Q: What does r²SCAN give for Cr2 Nb1 P1 (#63)?
A: The elastic stiffness C11 is 223 GPa, the elastic stiffness C12 is 92.0 GPa, the elastic stiffness C13 is 119 GPa, the elastic stiffness C22 is 306 GPa, the elastic stiffness C23 is 83.7 GPa and the elastic stiffness C33 is 230 GPa.

Task: estimate the r²SCAN result for Fe1 Mo1 Ni1 (#12).
Answer: elastic stiffness C44 66.8 GPa, elastic stiffness C55 55.5 GPa, elastic stiffness C66 69.1 GPa, elastic stiffness C15 38.9 GPa, elastic stiffness C25 -28.1 GPa and elastic stiffness C35 0.5 GPa

Task: estimate the r²SCAN result for Be3(PO4)2·2H2O (C2/c).
Answer: elastic stiffness C44 36.9 GPa, elastic stiffness C55 63.9 GPa, elastic stiffness C66 21.6 GPa, elastic stiffness C15 47.9 GPa, elastic stiffness C25 7.4 GPa and elastic stiffness C35 25.3 GPa

Q: What does r²SCAN give for F4 O1 Rb2 S1 (#63) (remark: elastically unstable)?
A: The elastic stiffness C44 is 9.8 GPa, the elastic stiffness C55 is 18.8 GPa and the elastic stiffness C66 is -5.6 GPa.

Q: What does r2SCAN+rVV10 give for La1 Sb1 Y1 (#129)?
A: The elastic stiffness C11 is 94.2 GPa, the elastic stiffness C12 is 46.6 GPa, the elastic stiffness C13 is 36.6 GPa, the elastic stiffness C33 is 120 GPa, the elastic stiffness C44 is 28.1 GPa and the elastic stiffness C66 is 40.1 GPa.

Task: estimate the r2SCAN+U result for RhTiF6 (P-1).
Answer: elastic stiffness C45 -1.0 GPa, elastic stiffness C46 10.4 GPa and elastic stiffness C56 22.3 GPa

Task: estimate the r²SCAN result for Ba3 In2 Mo1 O9 (#164).
Answer: elastic stiffness C11 240 GPa, elastic stiffness C12 91.0 GPa, elastic stiffness C13 88.4 GPa, elastic stiffness C33 251 GPa, elastic stiffness C44 73.9 GPa and elastic stiffness C14 1.5 GPa

Task: estimate the r²SCAN result for cubic NaClO3.
Answer: elastic stiffness C11 58.6 GPa, elastic stiffness C12 16.6 GPa and elastic stiffness C44 12.9 GPa
In the lab, it shows a C11 of 49.9 GPa (single crystal, 293 K, ultrasonic), a C12 of 14.1 GPa (single crystal, 293 K, ultrasonic) and a C44 of 12 GPa (single crystal, diffuse X-ray scattering).

Task: estimate the r²SCAN result for Mn1 Ru1 Y1 (#74).
Answer: elastic stiffness C11 171 GPa, elastic stiffness C12 91.6 GPa, elastic stiffness C13 93.2 GPa, elastic stiffness C22 130 GPa, elastic stiffness C23 98.8 GPa and elastic stiffness C33 146 GPa

Task: estimate the r²SCAN result for Fe1 Hf1 Mg1 Sc1 (#99).
Answer: elastic stiffness C11 156 GPa, elastic stiffness C12 30.8 GPa, elastic stiffness C13 58.3 GPa, elastic stiffness C33 69.5 GPa, elastic stiffness C44 54.7 GPa and elastic stiffness C66 23.6 GPa

Q: What does r2SCAN+rVV10 give for Ga1 Ge1 P1 Sr2 (#11)?
A: The elastic stiffness C46 is -1.9 GPa.

Q: What does r²SCAN give for Al1 S3 Y1 (#62)?
A: The elastic stiffness C44 is 33.9 GPa, the elastic stiffness C55 is 46.8 GPa and the elastic stiffness C66 is 62.1 GPa.